Simulation summary

crystal & system & functional & remark & log10 of the relative uptake rate on W(110) versus La2O3 at 150 °C & log10 of the relative uptake rate on W(110) versus La2O3 at 250 °C & log10 of the relative uptake rate on W(110) versus La2O3 at 350 °C \\
\hline
bare W(110) versus hydroxylated hexagonal La2O3(0001), with 10.0 OH per nm² & initial uptake of tetrakis(dimethylamido)hafnium with no inhibitor, precursor at 10 Pa & transition-state theory on rev-vdW-DF2//r2SCAN+rVV10 (no better than guessing on published processes) & this method missed its lab check on sticking probabilities; first steps on ideal surfaces, not a film's selectivity; the slab has a lower form; this approach missed its lab check on selectivity; uptake on W(110) may be too high & 0.0 & 0.1 & 1.4 \\